- tetragonal Br5NiRb2 (I4mm), (100) slab, 14.9 Å film: PBEsol electron affinity 5.6 eV
- Ga4Se3S (Cm), sheet, 1 layer: r2SCAN (remark: doubtful) electron affinity 3.6 eV
- hexagonal SeTe2 (P63mc), 2D form, 2 layers: rVV10 (remark: doubtful) electron affinity 5.5 eV
- monoclinic InSSbTe2 (Pm), 2D form, 2 layers: HSEsol (remark: doubtful) electron affinity 5.3 eV
- kermesite (OS2Sb2), 2D form, 2 layers: r2SCAN+D3(BJ) electron affinity 3.6 eV
- monoclinic HfSe4Te (C2/m), 2D form, 2 layers: HSE03+SOC electron affinity 4.7 eV
- SrWO4 (Cmc21), (010) surface, 14.5 Å film: optB88-vdW electron affinity 4.6 eV
- triclinic BaSiTe3 (P-1), (001) slab, 7.9 Å film: r2SCAN electron affinity 3.8 eV
- tetragonal GeO4Zr (I41/amd), (110) slab, 4.7 Å film: HSE06 electron affinity 3.8 eV
- orthorhombic N3WY (Ama2), (010) slab, 21.7 Å film: PBEsol electron affinity 3.6 eV
- orthorhombic F6HgPb2 (Immm), (110) slab, 10.0 Å film: PBEsol electron affinity 4.0 eV
- trigonal Cd2MgS6Zn3 (P31m), (10-10) slab, 11.7 Å film: HSE06 electron affinity 3.5 eV